Calculated properties

r²SCAN predicts that NbC (Fm-3m) (in shear on (110) along [1-10], other stresses relaxed) (remark: past the first instability in r2SCAN) has an elastic strain energy per atom at a shear strain of 10.5% of 99.4 meV/atom, an elastic strain energy per atom at a shear strain of 14% of 169.5 meV/atom, an elastic strain energy per atom at a shear strain of 17.5% of 250.9 meV/atom, an elastic strain energy per atom at a shear strain of 21% of 338.1 meV/atom, an elastic strain energy per atom at a shear strain of 24.5% of 426.4 meV/atom and an elastic strain energy per atom at a shear strain of 28% of 512.2 meV/atom. HSE06 ΔSCF on r²SCAN+rVV10 geometries gives a surface Ga atom (bonded to H and 3 O; 0.1 Å above the adsorbate-free surface's top heavy atom) beside reacted SiH4 (split into SiH3 (on O) and H (on Ga)) on clean (010) surface of β-Ga<sub>2</sub>O<sub>3</sub> (at a coverage of 0.73/nm²) (remark: its lab check passed, but had no case like this; the surface is metastable, as it has a lower form; other products may be lower) a ΔBE(Ga 2p3/2) vs. the substrate peak of -0.02 eV. r²SCAN+rVV10 predicts that a single Pd adatom on a free monolayer of MoS2, with one top S in 16 missing (unreacted with the surface) (remark: this method missed its lab check) has an energy gain on adsorption of an isolated atom, E(slab) + E(free atom) − E(adatom/slab) of 4.56 eV. r²SCAN molecular dynamics predicts that the recoil ejection of Hf from the surface of amorphous HfO2 with 6.7 OH per nm², then modified (OH replaced by Cl: 3.3 per nm²) (kick along the outward normal to the Hf atom, which has 5 Hf-O and 2 Hf-Cl bonds to the surface and lies 3.39 Å below the highest atom, 1.19 nm² cell at 0 K, one trajectory after a recoil of 15.57 eV, the departing fragment being the kicked atoms with any ligands that hung on them, less any that have broken away) (remark: may be off, as the trajectory didn't conserve energy well; a learned potential made the glass) has a height gained by the departing fragment at t = 166.49 fs of 3.51 Å, a height gained by the departing fragment at t = 210.94 fs of 4.00 Å, a height gained by the departing fragment at t = 257.84 fs of 4.51 Å, a height gained by the departing fragment at t = 309.67 fs of 5.01 Å, a height gained by the departing fragment at t = 404.06 fs of 5.50 Å and a height gained by the departing fragment at t = 458.55 fs of 6.00 Å.